DFT results

VRu3(1 1 1) surface [Pm-3m], 8.7 Å thin film | PBEsol | work function 4.85 eV
Sc5Rh6Ga [Immm] | HISS | density of states within about 0.4 eV of the Fermi level 0.185 states/eV per atom
Pb7S5Se2 [P-1], (110) surface, 8.2 Å film | LAK | electron affinity 3.38 eV
BaMg2P2O8 [P-3] | r2SCAN+D3(BJ)-ATM (remark: doubtful) | hole mass (harmonic mean over directions) 6.818 m_e
BaCa3Ge2(0 1 0) surface [Pmc21], 9.0 Å thin film | LDA | calculated smallest direct gap 0.302 eV
L12 VPt3, point defect Hf_V, 1 in every 8 substituted | PBEsol+DMFT | largest lasting moment of a d shell in the paramagnet 1.442 μB | largest instantaneous moment of a d shell 2.249 μB
CuIn2AsS2 [I-4m2], P substituting for S, 1 in 10 | HSE06 (remark: doubtful: it includes the strain energy of another functional's geometry) | substitution energy 1.80 eV
MoNiAs [P-62m] | LDA | density of states within about 0.2 eV of the Fermi level 0.819 states/eV per atom